DFT results

When tetragonal WMoGe2Si2 in P4/mmm, no. 123 is calculated with DFT-HSE06 (remark: doubtful: it includes the strain energy of another functional's geometry), the formation energy is -0.2 eV per atom. We ran DD-r2SCANH on a bismuth-on-lead substitution (site 1 of 2) in monoclinic SrCaPb2Te4 in P2/m, no. 10 (1/8 substitution) (remark: doubtful: a hybrid seldom loses a moment, so this one has probably kept a false state from its start) and found that its computed maximum bandgap in the neighbourhood of the Fermi energy is 1.441 eV, its computed HOMO-LUMO gap is 0.000 eV, its net spin magnetization integrated over the cell is 0.000 Bohr magnetons and its highest spin moment of any atom is 0.000 Bohr magnetons. When orthorhombic Ag2GeS3(100) surface in Imm2, no. 44 (7.6 Å thick film) is calculated with DFT-PBEsol, the electron affinity (EA) is 4.9 eV. When the (010) surface of Ag5In2Sn2 in P-1 (15.2 Å film) is calculated with DFT-r2SCAN, the E_surf is 0.6 J m-2. When a sulfur-on-phosphorus substitution (site 2 of 5) in trigonal In5AlP5Sb in P3m1, no. 156 (1/15 substitution) is calculated with DFT-r2SCAN (remark: doubtful), the substitutional energy is 0.3 eV. When TaNi5 in Cmmm is calculated with DFT-HSE06 (remark: doubtful: it includes the strain energy of another functional's geometry), the formation energy is -0.1 eV per atom. When orthorhombic Ca2In3 in Fdd2, no. 43 is calculated with DFT-PBEsol, the atomic volume is 27 A^3/atom. We ran DFT-HSE06 on a neutral calcium self-interstitial in tetragonal Ca2Rh3AlSi4 in P-4m2, no. 115 (30-atom cell, chemical potentials of the pure elements) (remark: doubtful: it includes the strain energy of another functional's geometry) and found that its formation energy is 2.8 eV. When monoclinic Ba3Sc2Bi4(010) surface in C2/m, no. 12 (4.9 Å thick film) is calculated with DFT-HSE06, the VBM depth below vacuum is 3.9 eV. We ran r2SCAN+rVV10 on the (110) surface plane of orthorhombic In2S3 (indium(III) sulfide) in Imm2, no. 44 (11.2 Å thick film) and found that its electron affinity (EA) is 4.6 eV. We ran PET-OMAD-S (machine-learned potential) on Lu6PS4 in Cmcm and found that its atomic volume is 20 A^3/atom. We ran MS2 on a silver-on-silicon substitution (site 1 of 2) in 4H-silicon carbide in P63mc, no. 186 (2.78% Ag doping) (remark: doubtful: the moment doesn't fit the electron count, so bands are partly filled on this k-mesh) and found that its net spin magnetization integrated over the cell is 1.217 Bohr magnetons and its highest spin moment of any atom is 0.178 Bohr magnetons. We ran AM05 on tetragonal CaPbMo2O8 in I-4, no. 82 and found that its hole effective mass mh* harmonically averaged over directions is 1.951 mₑ. We ran MACE-MPA-0 (machine-learned potential) on rhombohedral Y2BiTe in R-3m, no. 166 and found that its formation energy is -1.1 eV per atom. When a sulfur-on-bromine substitution (site 3 of 6) in triclinic RbGaBr6 in P1, no. 1 (1/18 substitution) is calculated with DFT (LDA), the net spin magnetization integrated over the cell is 1 Bohr magnetons and the highest spin moment of any atom is 0.367 Bohr magnetons. When rhombohedral BaMgSeSO8 in R3, no. 146 is calculated with MACE-MPA-0 (machine-learned potential), the atomic volume is 14 A^3/atom. We ran DFT-r2SCAN on an arsenic-on-silicon substitution in hexagonal Co3Si in P63/mmc, no. 194 (1/6 substitution) and found that its lattice parameter a is 4.910 Å, its c-axis length is 3.920 Å, its mean distance between the dopant and its 12 nearest neighbours is 2.458 Å and its atomic volume change ΔΩ/Ω0 is 1.027 %. We ran DFT-PBEsol on a lead-on-magnesium substitution in triclinic Ba5Mg4Au4 in P-1, no. 2 (1/8 substitution) and found that its lattice parameter a is 4.717 Å, its b lattice parameter is 9.266 Å, its c-axis length is 9.417 Å, its mean distance between the dopant and its 8 nearest neighbours is 3.143 Å and its atomic volume change ΔΩ/Ω0 is 0.738 %. We ran r2SCAN+D3(BJ) on a zinc-on-molybdenum substitution in 2H-molybdenum disulphide (1/18 substitution) and found that its lattice parameter a is 3.187 Å, its c-axis length is 12.28 Å, its mean distance between the dopant and its 6 nearest neighbours is 2.488 Å and its atomic volume change ΔΩ/Ω0 is 0.595 %. When tetragonal AgInSiSe4 in I-4, no. 82 is calculated with r2SCAN+rVV10 (remark: doubtful: it includes the strain energy of another functional's geometry), the formation energy is -0.5 eV per atom. When an aluminum-on-iron substitution (next to 8 Fe) in cubic Fe3Ir in Fm-3m, no. 225 (1/24 substitution) is calculated with DFT-r2SCAN, the lattice parameter a is 5.891 Å, the mean distance between the dopant and its 8 nearest neighbours is 2.596 Å and the atomic volume change ΔΩ/Ω0 is 0.538 %. When Al2In2AsSb3 in C2 is calculated with DFT-HSE06 (remark: doubtful: it includes the strain energy of another functional's geometry), the E_mix (ref. In4AsSb3 and Al4AsSb3, both I-42m) is 0.644 meV/atom. When Fe substituting for Mo (site 1 of 3) in Mo2STe3 in P-6m2 (1 in 12) is calculated with DFT-r2SCAN (remark: doubtful: the moment doesn't fit the electron count, so bands are partly filled on this k-mesh), the net spin magnetization integrated over the cell is 2.132 Bohr magnetons and the highest spin moment of any atom is 3.593 Bohr magnetons. When orthorhombic Ca6As3O2 in Fmmm, no. 69 is calculated with DFT-r2SCAN, the lattice parameter a is 6.478 Å, the b lattice parameter is 6.479 Å and the c-axis length is 23.47 Å. When cubic BaSiGe in P213, no. 198 is calculated with DFT (LDA) (remark: doubtful: it includes the strain energy of another functional's geometry), the formation energy is -0.5 eV per atom. We ran DFT-r2SCAN on monoclinic Pb4O2SBr2 in C2/m, no. 12 and found that its hole effective mass mh* harmonically averaged over directions is 1.411 mₑ. We ran MS2 on a mercury-on-indium substitution in A15 Nb3In (1/8 substitution) and found that its mean density of states in a window of roughly ±0.4 eV centred on EF is 1.272 states/eV per atom. When tetragonal Hf2Zn2Ga in P4/mbm, no. 127 is calculated with OFR2 (remark: doubtful: it includes the strain energy of another functional's geometry), the formation energy is -0.3 eV per atom. We ran GW (G₀W₀@r2SCAN) on Ba3SrNb2O9 in P-3m1 and found that its computed maximum bandgap in the neighbourhood of the Fermi energy is 4.761 eV and its computed HOMO-LUMO gap is 4.761 eV. When orthorhombic Mg2HgS3(010) surface in Fdd2, no. 43 (18.2 Å thick film) is calculated with HSE12, the computed Eg^dir is 3.296 eV. We ran DFT-PBEsol on a silver-on-iridium substitution in monoclinic Ca2La2Ir in P2/m, no. 10 (1/6 substitution) and found that its substitutional energy is 1.8 eV. When orthorhombic HfGeSi2O8 in Cmm2, no. 35 is calculated with DFT-r2SCAN, the computed maximum bandgap in the neighbourhood of the Fermi energy is 3.459 eV and the computed HOMO-LUMO gap is 3.459 eV.